Relaxed structures from a DFT study of these cases:
- an O vacancy with added H near the interface of monoclinic HfO2(001) on amorphous SiO2
- an O vacancy near the interface of monoclinic HfO2(001) on amorphous SiO2

They can include metastable forms and reference structures, such as a clean host or a free molecule. Learned potentials proposed many of the starting structures, and made any amorphous part.

A periodic cell (HHf50O177Si39, charge +1), relaxed in r2SCAN:
267
Lattice="11.4649 0 0 0.1224 11.5557 0 0 0 26.6217" pbc="T T T"
O 0.536 4.08 0.05
O 10.486 1.834 0.104
O 2.882 8.645 0.083
O 7.939 8.842 0.117
O 3.445 11.321 0.094
O 1.177 6.736 0.209
O 6.138 4.164 0.302
O 2.781 2.296 0.518
O 9.646 5.294 0.535
O 0.589 9.309 0.51
O 7.45 0.252 0.622
O 5.467 7.022 0.735
Hf 5.677 11.401 0.672
Hf 3.558 6.785 0.929
Hf 9.996 9.017 0.973
Hf 0.777 2.232 1.214
Hf 7.752 4.492 1.232
Hf 9.12 0.786 1.399
Hf 4.716 3.194 1.381
Hf 2.401 10.096 1.544
Hf 0.133 5.584 1.577
Hf 6.822 7.995 1.674
O 1.187 0.312 1.782
O 8.296 2.685 1.807
O 3.611 4.911 1.763
O 5.852 9.735 1.899
O 10.632 7.356 2.01
O 5.469 1.452 2.371
O 10.126 10.692 2.407
O 0.913 3.771 2.544
O 7.743 6.168 2.458
O 3.281 8.355 2.565
O 10.812 1.747 2.742
O 8.61 8.67 2.736
O 6.29 4.027 2.82
O 1.661 6.27 2.841
O 3.846 10.969 2.787
O 3.538 2.853 3.239
O 10.324 5.112 3.234
O 8.13 0.553 3.292
O 1.24 9.734 3.277
O 5.868 7.573 3.486
Hf 0.21 0 3.652
Hf 7.125 2.288 3.674
Hf 2.618 4.62 3.698
Hf 9.493 6.966 3.706
Hf 4.826 9.35 3.744
Hf 3.965 1.052 4.031
Hf 10.866 3.352 4.141
Hf 1.765 7.934 4.125
Hf 8.66 10.302 4.101
Hf 6.311 5.69 4.161
O 1.93 0.792 4.424
O 8.854 3.032 4.494
O 4.318 5.375 4.504
O 6.649 10.014 4.48
O 11.221 7.551 4.579
O 5.855 1.309 5.046
O 1.307 3.631 5.111
O 8.212 5.919 5.109
O 10.541 10.544 5.056
O 3.637 8.248 5.162
O 11.138 1.459 5.347
O 6.59 3.775 5.378
O 2.058 6.074 5.438
O 8.945 8.379 5.396
O 4.362 10.723 5.355
O 3.586 2.056 5.932
O 1.355 8.972 5.929
O 10.501 4.378 5.959
O 5.954 6.614 6.048
O 8.275 11.293 5.952
Hf 1.579 1.742 6.295
Hf 8.491 4.041 6.3
Hf 10.852 8.612 6.348
Hf 6.268 10.958 6.301
Hf 3.923 6.369 6.381
Hf 9.913 0.394 6.708
Hf 5.301 2.763 6.714
Hf 3.096 9.655 6.748
Hf 0.776 5.056 6.794
Hf 7.69 7.348 6.783
O 8.965 2.211 7.131
O 6.726 9.129 7.144
O 2.127 11.449 7.058
O 4.416 4.58 7.21
O 11.307 6.852 7.262
O 6.197 1.059 7.676
O 1.66 3.365 7.741
O 8.575 5.637 7.746
O 10.871 10.264 7.661
O 3.997 7.961 7.771
O 7.024 3.604 7.949
O 4.776 10.523 7.931
O 0.09 1.293 7.958
O 2.43 5.924 8.067
O 9.338 8.177 8.075
O 1.992 9.306 8.524
O 8.815 0.046 8.579
O 4.316 2.492 8.589
O 11.119 4.702 8.63
O 6.664 7.01 8.701
Hf 7.925 1.839 8.871
Hf 1.063 11.11 8.885
Hf 3.364 4.283 9.044
Hf 5.641 8.785 8.953
Hf 10.216 6.502 9.072
Hf 4.655 0.618 9.268
Hf 7.108 5.121 9.309
Hf 0.19 2.902 9.379
Hf 9.354 9.784 9.398
Hf 2.446 7.55 9.482
O 2.685 0.281 9.672
O 7.362 9.501 9.813
O 9.644 2.439 9.856
O 5.184 5.025 9.976
O 0.463 7.115 9.966
O 11.207 10.138 10.225
O 6.586 0.772 10.28
O 2.047 3.208 10.326
O 8.856 5.413 10.427
O 4.345 7.786 10.378
O 7.333 3.235 10.478
O 5.074 10.267 10.478
O 0.451 0.996 10.556
O 2.866 5.656 10.653
O 9.583 7.907 10.82
O 4.334 1.622 11.079
O 2.05 8.877 11.134
O 11.257 3.894 11.252
O 8.917 10.814 11.274
Hf 2.308 1.226 11.548
Hf 6.939 10.655 11.467
Hf 9.24 3.582 11.572
Hf 4.935 6.169 11.727
Hf 6.111 2.285 11.814
O 6.525 7.546 11.847
Hf 11.53 8.227 11.777
Hf 10.744 11.515 11.849
H 6.862 5.372 11.911
Hf 3.801 9.48 11.891
Hf 1.623 4.626 12.036
Hf 8.339 6.786 12.305
O 3.1 11.197 12.4
O 5.022 3.826 12.584
O 1.464 6.881 12.585
O 9.629 1.654 12.773
O 11.002 9.839 12.753
O 7.183 0.728 12.853
O 2.547 2.894 12.855
O 7.644 3.107 13.037
O 0.711 0.647 13.11
O 9.347 4.964 13.06
O 3.967 7.818 13.061
O 5.57 10.449 13.061
O 10.485 7.065 13.2
O 3.363 5.467 13.268
O 4.755 1.533 13.642
Si 8.245 1.727 13.646
Si 3.994 3.047 13.592
O 0.488 4.768 13.639
Si 2.714 6.914 13.613
Si 10.611 5.579 13.933
O 8.045 7.129 14.239
Si 5.197 11.537 14.236
O 1.616 9.819 14.256
Si 0.89 11.306 14.452
O 3.816 3.48 15.09
O 2.263 7.4 15.095
O 4.018 10.868 15.081
O 10.853 11.102 15.076
O 8.201 1.691 15.262
O 6.19 0.208 15.368
O 10.381 5.35 15.517
Si 1.587 8.807 15.545
O 8.947 9.237 15.501
O 1.659 0.448 15.628
Si 8.237 7.772 15.703
O 11.492 8.679 15.926
Si 10.355 9.848 15.996
Si 6.887 1.374 16.231
Si 2.971 11.098 16.283
O 5.971 2.715 16.393
O 6.782 7.897 16.369
Si 4.585 3.573 16.497
O 4.783 5.153 16.749
O 2.406 9.619 16.699
O 9.075 6.983 16.872
Si 10.26 5.894 17.039
O 3.499 0.334 17.519
O 0.179 6.588 17.511
O 10.228 10.374 17.498
O 3.535 2.985 17.561
O 4.588 7.71 17.614
O 7.195 0.787 17.702
Si 6.094 8.324 17.755
Si 4.213 6.152 17.902
O 6.314 9.912 17.854
O 2.633 6.003 18.093
O 9.99 4.762 18.207
Si 3.095 1.667 18.368
O 1.513 1.621 18.661
Si 1.216 6.401 18.735
Si 7.022 11.083 18.718
O 6.674 7.688 19.146
Si 10.056 10.602 19.077
O 4.99 5.665 19.232
O 8.457 10.686 19.372
O 10.719 0.392 19.479
O 1.355 7.759 19.582
O 3.968 1.707 19.707
Si 10.714 4.416 19.658
O 0.649 5.232 19.694
Si 0.393 1.475 19.831
O 11.058 2.866 19.905
O 10.75 9.386 19.898
O 5.937 11.37 19.877
Si 6.157 6.435 20.034
O 7.398 5.458 20.314
O 1.811 10.163 20.447
Si 0.737 8.938 20.474
Si 4.819 0.775 20.704
O 9.807 4.853 20.928
O 1.189 1.04 21.2
O 5.845 1.707 21.519
O 5.477 6.826 21.465
Si 8.339 5.01 21.551
Si 2.187 11.265 21.592
O 3.798 11.55 21.585
O 5.229 4.193 21.971
O 0.564 8.485 22.028
O 7.757 3.591 22.143
Si 6.254 3.001 22.369
Si 5.039 5.7 22.546
O 8.305 6.181 22.699
O 1.689 10.628 23.023
O 3.545 5.824 23.091
Si 0.74 9.331 23.395
O 5.998 5.825 23.846
O 6.066 2.483 23.904
O 10.762 9.787 23.948
Si 7.394 6.59 23.993
O 10.133 0.686 24.326
O 7.12 8.155 24.262
O 11.232 2.979 24.414
O 1.706 4.676 24.353
Si 3.218 5.171 24.544
O 8.271 10.412 24.505
O 3.532 1.428 24.587
O 1.334 8.403 24.585
O 10.707 5.497 24.76
Si 9.805 10.753 24.799
Si 4.811 2.43 24.897
O 4.135 3.887 24.937
Si 0.331 4.353 25.058
Si 11.087 1.605 25.202
O 8.136 6.01 25.323
Si 7.271 9.405 25.295
O 1.124 1.072 25.681
O 3.447 6.221 25.697
O 5.935 10.185 25.722
Si 9.681 6.206 25.78
Si 2.761 1.093 25.976
O 10.135 7.716 26.012
Si 1.381 8.216 26.183
O 5.216 1.826 26.372
O 9.973 10.76 26.422

A periodic cell (HHf50O177Si39, net moment 1 μB), relaxed in r2SCAN:
267
Lattice="11.4649 0 0 0.1224 11.5557 0 0 0 26.6217" pbc="T T T"
O 10.49 1.82 0.107
O 0.525 4.075 0.057
O 2.881 8.645 0.079
O 7.936 8.83 0.111
O 3.453 11.32 0.099
O 1.179 6.732 0.206
O 6.155 4.167 0.311
O 2.78 2.297 0.519
O 9.63 5.297 0.516
O 0.588 9.303 0.512
O 7.454 0.245 0.619
O 5.463 7.024 0.735
Hf 5.68 11.398 0.687
Hf 3.556 6.784 0.935
Hf 9.994 9.01 0.977
Hf 0.778 2.224 1.225
Hf 7.764 4.484 1.252
Hf 9.121 0.779 1.408
Hf 4.726 3.194 1.394
Hf 0.131 5.582 1.583
Hf 2.402 10.089 1.553
Hf 6.821 7.988 1.683
O 1.191 0.307 1.783
O 8.305 2.676 1.816
O 3.614 4.909 1.757
O 5.855 9.731 1.899
O 10.631 7.35 2.008
O 5.471 1.442 2.372
O 10.127 10.684 2.403
O 0.912 3.767 2.543
O 7.741 6.163 2.462
O 3.282 8.345 2.563
O 10.814 1.738 2.746
O 8.612 8.664 2.733
O 6.293 4.014 2.83
O 1.657 6.262 2.848
O 3.848 10.958 2.793
O 3.541 2.851 3.233
O 10.313 5.104 3.219
O 8.131 0.546 3.289
O 1.239 9.727 3.277
O 5.874 7.571 3.493
Hf 7.132 2.282 3.693
Hf 2.622 4.618 3.709
Hf 9.494 6.964 3.718
Hf 0.331 11.551 3.666
Hf 4.831 9.346 3.758
Hf 3.964 1.05 4.037
Hf 10.87 3.35 4.149
Hf 1.77 7.93 4.141
Hf 8.661 10.296 4.112
Hf 6.316 5.684 4.178
O 1.931 0.779 4.421
O 8.86 3.015 4.506
O 4.32 5.381 4.495
O 6.648 10.018 4.477
O 11.225 7.541 4.588
O 5.857 1.306 5.05
O 1.311 3.635 5.098
O 8.216 5.925 5.108
O 10.542 10.548 5.058
O 3.641 8.25 5.16
O 11.145 1.468 5.354
O 6.6 3.772 5.388
O 8.949 8.384 5.388
O 4.368 10.721 5.368
O 2.07 6.08 5.455
O 3.584 2.051 5.908
O 10.502 4.396 5.942
O 1.362 8.983 5.933
O 8.271 11.303 5.941
O 5.958 6.596 6.061
Hf 1.584 1.737 6.304
Hf 8.495 4.019 6.326
Hf 6.269 10.963 6.316
Hf 3.933 6.357 6.404
Hf 10.854 8.62 6.36
Hf 9.894 0.417 6.734
Hf 5.295 2.749 6.726
Hf 0.776 5.051 6.802
Hf 7.698 7.347 6.795
Hf 3.108 9.649 6.764
O 6.721 9.127 7.122
O 2.15 11.453 7.075
O 8.976 2.231 7.17
O 4.376 4.547 7.177
O 11.361 6.877 7.286
O 6.194 1.044 7.693
O 1.633 3.35 7.708
O 8.577 5.629 7.737
O 10.872 10.274 7.666
O 4 7.958 7.757
O 0.086 1.277 7.969
O 7.016 3.582 7.968
O 9.354 8.178 8.042
O 4.782 10.525 7.964
O 2.442 5.894 8.126
O 8.803 0.071 8.55
O 4.284 2.462 8.549
O 1.991 9.296 8.542
O 11.091 4.696 8.59
O 6.697 7.031 8.717
Hf 1.109 11.137 8.912
Hf 7.866 1.838 8.965
Hf 5.684 8.822 8.962
Hf 3.373 4.246 9.069
Hf 10.224 6.513 9.077
Hf 4.706 0.62 9.336
Hf 7.149 5.111 9.322
Hf 0.119 2.897 9.361
Hf 9.403 9.829 9.371
Hf 2.437 7.553 9.487
O 2.71 0.278 9.715
O 5.173 5.064 9.836
O 7.413 9.524 9.76
O 9.597 2.405 9.908
O 0.508 6.998 10.035
O 11.283 10.137 10.226
O 1.941 3.282 10.277
O 4.342 7.816 10.315
O 6.537 0.864 10.358
O 8.895 5.458 10.401
O 7.303 3.307 10.546
O 5.143 10.243 10.548
O 0.48 1.028 10.576
O 9.667 7.959 10.731
O 2.954 5.641 10.798
O 4.236 1.816 11.017
O 11.138 3.933 11.188
O 2.094 8.8 11.186
O 8.983 10.878 11.168
Hf 5.013 6.253 11.524
Hf 2.344 1.254 11.6
Hf 9.113 3.586 11.613
H 6.869 5.582 11.594
Hf 7.095 10.262 11.678
O 6.475 7.806 11.764
Hf 0.092 8.263 11.774
Hf 10.757 11.55 11.839
Hf 1.396 4.677 11.935
Hf 3.894 9.43 11.937
Hf 5.972 2.142 11.986
Hf 8.329 7.033 12.255
O 3.126 11.145 12.329
O 4.986 4.087 12.566
O 1.423 6.826 12.647
O 9.66 1.666 12.799
O 2.493 3.072 12.778
O 11.02 9.867 12.752
O 7.315 0.476 12.917
O 9.172 5.045 13.033
O 3.963 7.545 13.003
O 0.761 0.688 13.13
O 7.586 2.961 13.081
O 10.439 7.099 13.156
O 5.581 10.187 13.182
O 4.933 1.266 13.478
Si 3.724 3.821 13.558
O 0.29 4.717 13.572
Si 8.261 1.586 13.658
Si 2.65 6.856 13.684
O 3.038 5.289 13.758
Si 10.467 5.599 13.887
O 8.007 7.17 14.223
Si 5.271 11.412 14.249
O 1.614 9.862 14.277
Si 0.909 11.357 14.473
O 3.985 3.203 14.984
O 2.264 7.468 15.124
O 4.024 10.832 15.097
O 10.864 11.152 15.085
O 8.221 1.595 15.287
O 6.204 0.084 15.455
O 10.304 5.403 15.49
O 8.931 9.291 15.48
Si 1.565 8.86 15.566
O 1.681 0.473 15.662
Si 8.217 7.827 15.672
O 11.467 8.719 15.928
Si 10.337 9.896 15.984
Si 6.914 1.28 16.255
O 6.758 7.937 16.334
Si 2.993 11.1 16.29
Si 4.615 3.458 16.436
O 6.018 2.635 16.473
O 4.717 5.069 16.632
O 2.377 9.645 16.735
O 9.056 7.054 16.864
Si 10.222 5.941 17.012
O 3.523 0.298 17.549
O 3.514 2.935 17.491
O 0.165 6.599 17.482
O 10.192 10.406 17.493
O 4.576 7.628 17.562
O 7.239 0.714 17.738
Si 6.065 8.281 17.735
Si 4.195 6.064 17.817
O 6.264 9.861 17.921
O 2.614 5.955 18.053
O 9.955 4.8 18.18
Si 3.1 1.645 18.356
O 1.517 1.591 18.659
Si 1.208 6.393 18.698
Si 7.016 11.031 18.749
O 4.997 5.55 19.127
O 6.655 7.596 19.097
Si 10.041 10.582 19.078
O 8.447 10.613 19.412
O 10.694 0.378 19.496
Si 10.69 4.419 19.615
O 1.376 7.743 19.559
O 3.982 1.727 19.693
O 0.624 5.235 19.662
Si 0.376 1.466 19.811
O 11.043 2.865 19.839
O 10.767 9.361 19.865
O 5.935 11.359 19.903
Si 6.122 6.343 19.968
O 7.365 5.383 20.289
O 1.811 10.162 20.433
Si 0.752 8.923 20.452
Si 4.812 0.781 20.699
O 9.79 4.832 20.9
O 1.163 1.042 21.191
O 5.408 6.76 21.376
O 5.843 1.694 21.53
Si 8.323 4.992 21.53
O 3.654 0.014 21.573
Si 2.17 11.27 21.578
O 5.213 4.162 21.98
O 0.577 8.475 22.01
O 7.753 3.585 22.16
Si 6.253 2.985 22.382
Si 5.016 5.681 22.518
O 8.29 6.197 22.642
O 1.676 10.626 23.008
O 3.532 5.808 23.086
Si 0.735 9.323 23.382
O 5.995 5.855 23.796
O 6.075 2.47 23.918
O 10.749 9.775 23.921
Si 7.396 6.608 23.951
O 7.121 8.169 24.24
O 10.145 0.674 24.323
O 11.227 2.972 24.422
O 1.716 4.648 24.368
O 8.27 10.415 24.503
O 3.538 1.431 24.596
Si 3.222 5.166 24.551
O 1.328 8.408 24.581
O 10.722 5.497 24.753
Si 9.807 10.742 24.793
Si 4.818 2.429 24.91
O 4.157 3.892 24.936
Si 0.332 4.345 25.067
Si 11.092 1.594 25.208
O 8.15 6.015 25.263
Si 7.269 9.406 25.295
O 1.13 1.062 25.675
O 3.448 6.225 25.692
O 5.935 10.186 25.723
Si 9.681 6.208 25.762
Si 2.764 1.091 25.984
O 10.137 7.716 26.003
Si 1.38 8.214 26.182
O 5.221 1.829 26.383
O 9.98 10.744 26.412

A periodic cell (HHf50O177Si39, charge -1), relaxed in r2SCAN:
267
Lattice="11.4649 0 0 0.1224 11.5557 0 0 0 26.6217" pbc="T T T"
O 0.525 4.075 0.042
O 10.49 1.826 0.093
O 2.875 8.639 0.079
O 7.929 8.831 0.097
O 3.447 11.313 0.077
O 1.168 6.726 0.183
O 6.151 4.16 0.284
O 2.769 2.29 0.495
O 9.635 5.295 0.51
O 0.581 9.303 0.5
O 7.45 0.243 0.611
O 5.447 7.008 0.748
Hf 5.672 11.4 0.688
Hf 3.537 6.775 0.944
Hf 9.986 9.014 0.969
Hf 0.774 2.225 1.219
Hf 7.754 4.488 1.232
Hf 9.116 0.785 1.401
Hf 4.725 3.19 1.38
Hf 2.4 10.091 1.549
Hf 0.127 5.579 1.577
O 3.601 4.891 1.726
Hf 6.814 7.985 1.674
O 1.186 0.307 1.762
O 8.308 2.685 1.796
O 5.843 9.723 1.872
O 10.626 7.351 1.985
O 5.469 1.437 2.349
O 7.74 6.161 2.446
O 10.124 10.684 2.384
O 0.906 3.767 2.53
O 3.285 8.345 2.558
O 10.809 1.739 2.732
O 8.608 8.668 2.705
O 6.287 4.012 2.804
O 1.673 6.268 2.808
O 3.852 10.961 2.765
O 3.541 2.851 3.214
O 10.317 5.11 3.21
O 8.14 0.56 3.276
O 1.24 9.73 3.263
O 5.89 7.585 3.491
Hf 0.205 0 3.658
Hf 7.138 2.294 3.688
Hf 2.612 4.614 3.695
Hf 9.489 6.97 3.704
Hf 4.83 9.35 3.75
Hf 3.964 1.051 4.027
Hf 1.771 7.927 4.135
Hf 8.661 10.3 4.098
Hf 10.857 3.351 4.154
Hf 6.31 5.681 4.168
O 1.929 0.781 4.393
O 4.311 5.395 4.45
O 6.646 10.05 4.431
O 8.852 3.024 4.501
O 11.225 7.543 4.558
O 5.863 1.316 5.03
O 10.545 10.553 5.04
O 1.308 3.636 5.08
O 8.218 5.931 5.096
O 3.646 8.248 5.156
O 11.147 1.471 5.337
O 8.947 8.395 5.341
O 4.364 10.724 5.34
O 6.597 3.784 5.361
O 2.06 6.08 5.412
O 3.585 2.037 5.88
O 10.493 4.394 5.935
O 1.358 8.974 5.914
O 8.272 11.3 5.924
O 5.948 6.57 6.037
Hf 1.588 1.732 6.289
Hf 10.843 8.623 6.339
Hf 6.266 10.964 6.296
Hf 8.474 4.042 6.35
Hf 3.922 6.348 6.384
Hf 9.889 0.425 6.733
Hf 5.31 2.749 6.716
Hf 0.764 5.061 6.791
Hf 7.696 7.344 6.769
Hf 3.102 9.641 6.762
O 6.686 9.117 7.04
O 2.141 11.44 7.042
O 4.34 4.52 7.109
O 8.984 2.248 7.153
O 11.339 6.876 7.25
O 10.874 10.27 7.648
O 6.198 1.03 7.676
O 1.619 3.345 7.68
O 8.601 5.647 7.745
O 4.003 7.937 7.771
O 4.768 10.522 7.928
O 0.094 1.27 7.952
O 6.994 3.583 7.952
O 9.34 8.196 7.984
O 2.44 5.899 8.058
O 8.826 0.103 8.53
O 4.241 2.421 8.493
O 2.01 9.284 8.527
O 11.109 4.7 8.588
O 6.687 7.06 8.626
Hf 7.862 1.876 8.941
Hf 5.684 8.825 8.925
Hf 1.109 11.118 8.896
Hf 3.326 4.212 9.005
Hf 10.215 6.527 9.063
Hf 4.689 0.615 9.302
Hf 0.108 2.888 9.346
Hf 9.403 9.822 9.345
Hf 7.103 5.212 9.401
Hf 2.509 7.521 9.499
O 7.391 9.618 9.634
O 2.699 0.276 9.684
O 5.116 4.901 9.768
O 9.595 2.422 9.884
O 0.55 6.995 9.968
O 11.294 10.142 10.21
O 6.533 0.861 10.333
O 1.938 3.232 10.26
O 4.479 7.776 10.395
O 7.296 3.307 10.549
O 8.914 5.458 10.466
O 5.129 10.25 10.511
O 0.467 1.021 10.567
O 9.722 7.974 10.621
O 2.896 5.61 10.686
O 4.238 1.783 10.99
O 2.115 8.791 11.132
O 8.995 10.912 11.13
O 11.149 3.928 11.187
Hf 5.006 6.022 11.514
Hf 2.331 1.268 11.57
Hf 9.114 3.6 11.597
Hf 7.06 10.451 11.57
Hf 0.094 8.236 11.698
Hf 10.766 11.53 11.834
Hf 1.394 4.683 11.904
Hf 3.879 9.447 11.926
Hf 5.976 2.168 11.954
O 7.434 8.635 12.158
Hf 8.296 6.925 12.348
O 3.06 11.151 12.303
O 4.971 4.018 12.511
O 1.463 6.828 12.598
O 11.02 9.825 12.72
O 9.649 1.662 12.785
O 2.485 3.079 12.767
H 6.418 6.287 12.81
O 7.291 0.541 12.898
O 10.456 6.989 13.027
O 3.976 7.662 13.024
O 0.739 0.697 13.141
O 7.562 2.992 13.078
O 9.237 4.889 13.14
O 5.514 10.306 13.109
O 4.899 1.352 13.48
Si 3.721 3.809 13.539
Si 8.257 1.631 13.643
O 0.381 4.721 13.599
Si 2.693 6.891 13.638
O 3.143 5.331 13.671
Si 10.519 5.556 13.902
Si 5.231 11.48 14.214
O 1.607 9.863 14.275
O 8.248 7.044 14.372
Si 0.891 11.352 14.47
O 3.956 3.249 14.992
O 2.243 7.442 15.095
O 3.996 10.896 15.076
O 10.838 11.129 15.055
O 8.223 1.61 15.274
O 6.184 0.113 15.419
O 10.419 5.44 15.527
Si 1.572 8.841 15.547
O 8.929 9.284 15.615
O 1.631 0.454 15.694
Si 8.306 7.77 15.773
O 11.477 8.712 15.938
Si 10.358 9.901 16.011
Si 6.911 1.29 16.225
Si 2.973 11.096 16.284
Si 4.617 3.468 16.433
O 6.821 7.842 16.392
O 6.017 2.643 16.459
O 4.738 5.072 16.65
O 2.405 9.618 16.713
O 9.144 7.041 16.995
Si 10.318 5.936 17.056
O 3.527 2.926 17.492
O 0.255 6.601 17.532
O 10.314 10.476 17.508
O 3.505 0.281 17.554
O 4.612 7.63 17.594
O 7.25 0.719 17.707
Si 4.249 6.063 17.844
Si 6.108 8.271 17.753
O 6.314 9.858 17.886
O 2.681 5.934 18.134
O 10.058 4.78 18.218
Si 3.117 1.636 18.357
O 1.54 1.603 18.691
Si 7.055 11.031 18.717
Si 1.278 6.399 18.758
O 5.081 5.545 19.133
Si 10.097 10.61 19.087
O 6.679 7.64 19.151
O 8.493 10.625 19.377
O 10.724 0.4 19.568
O 1.449 7.765 19.593
O 4.019 1.71 19.683
Si 10.755 4.433 19.673
O 0.679 5.265 19.743
Si 0.422 1.479 19.863
O 11.107 2.883 19.922
O 10.815 9.376 19.864
O 5.979 11.346 19.884
Si 6.169 6.362 19.994
O 7.42 5.413 20.314
O 1.855 10.186 20.447
Si 0.798 8.945 20.462
Si 4.863 0.773 20.684
O 9.831 4.845 20.943
O 1.228 1.056 21.231
O 5.43 6.76 21.394
O 5.9 1.698 21.498
O 3.717 0.011 21.581
Si 8.36 5.005 21.561
Si 2.229 11.278 21.601
O 5.227 4.157 21.965
O 0.606 8.497 22.015
O 7.772 3.598 22.177
Si 6.272 2.986 22.374
Si 5.027 5.67 22.52
O 8.313 6.205 22.676
O 1.733 10.627 23.025
O 3.541 5.806 23.078
Si 0.764 9.339 23.389
O 6.005 5.828 23.799
O 6.064 2.46 23.9
O 10.779 9.807 23.911
Si 7.392 6.605 23.971
O 7.096 8.164 24.242
O 10.123 0.689 24.314
O 11.237 2.972 24.405
O 1.705 4.673 24.352
Si 3.218 5.171 24.546
O 8.28 10.393 24.478
O 3.528 1.425 24.577
O 1.337 8.406 24.578
O 10.702 5.489 24.741
Si 9.809 10.748 24.782
Si 4.806 2.423 24.895
O 4.144 3.886 24.912
Si 0.328 4.349 25.056
Si 11.088 1.597 25.195
O 8.136 6.018 25.289
Si 7.265 9.41 25.287
O 1.122 1.044 25.646
O 3.452 6.226 25.687
O 5.937 10.204 25.702
Si 9.679 6.209 25.762
Si 2.753 1.081 25.966
O 10.131 7.721 25.982
Si 1.376 8.213 26.18
O 5.213 1.826 26.364
O 9.976 10.748 26.398
